Calculated properties

formula, symmetry, system, method, remark, result
Mg₈In₃, C2/m, -, r²SCAN, -, shortest interatomic distance 3.080 Å
Rb3K3Cd6AsP5, P31m, -, PET-OMat-S (machine-learned potential), -, incompressibility 27 GPa
ordered NaBa₀.₅Sr₀.₅BO₃, Cm, -, G0W0+BSE, -, binding energy of the lowest zero-momentum exciton 0.797 eV; refractive index at 589 nm including excitonic effects 1.763
Mg₂ScSn₃, Cmmm, "(010) surface, film thickness 21.4 Å", r2SCAN+D3(BJ)-ATM, -, calculated band-gap energy 0.00 eV
CoAgAl2, I-4m2, "(100) surface, 5.5 Å film", GGA-PBEsol, -, density of electronic states g(E) within roughly 0.2 eV on either side of the Fermi level 0.681 states/eV per atom
Ti₃Zr₂C₂N₃, C2/m, "(100) surface, film thickness 13.5 Å", vdW-DF-cx, doubtful: it includes the strain energy of another functional's geometry, specific surface energy 4.08 J/m^2
Mg₂Zn₃Al₂, C2/m, "(010) surface, film thickness 10.2 Å", r²SCAN, -, average nearest-neighbor distance 2.746 Å; height difference between the highest and lowest nuclei in the film 8.652 Å; shortest interatomic distance 2.715 Å
WFe₄Zn, F-43m, "neutral V(Zn) center, 24-atom cell, μ_i = μ_i(pure element)", r2SCAN+rVV10, -, E_form 2.76 eV
LaRuCo₂, R3m, -, GGA-PBEsol, -, magnetic moment 0.56 μB/atom
La₃AuAl₃Si₂, P-62m, "(10-10) surface, film thickness 12.5 Å", r²SCAN, -, density of electronic states g(E) within roughly 0.2 eV on either side of the Fermi level 0.376 states/eV per atom
Cr5Ir, P4/mmm, -, optB88-vdW, -, density of electronic states g(E) within roughly 0.2 eV on either side of the Fermi level 0.963 states/eV per atom; degree of spin polarisation around E_F 8.14 %; highest spin moment of any atom 0.656 Bohr magnetons
MgFeRhPt, F-43m, "(110) surface, film thickness 6.4 Å", HISS, -, calculated band-gap energy 0.00 eV
TiCu2Al4, R3m, "Zr substituting for Ti, 1 in 4", r²SCAN, -, density of electronic states g(E) within roughly 0.4 eV on either side of the Fermi level 0.467 states/eV per atom
Sr₂CaAg₃, P-3m1, "(10-10) surface, film thickness 9.3 Å", GGA-PBEsol, -, specific surface energy 0.66 J/m^2
Nb₄InC₂Bi, P-6m2, "(11-20) surface, film thickness 8.1 Å", HSE, -, density of electronic states g(E) within roughly 0.2 eV on either side of the Fermi level 0.432 states/eV per atom
SrCoZnP, P4/nmm, "neutral P vacancy, 32-atom cell, from the pure elements", SevenNet-l3i5 (machine-learned potential), -, E_form 2.83 eV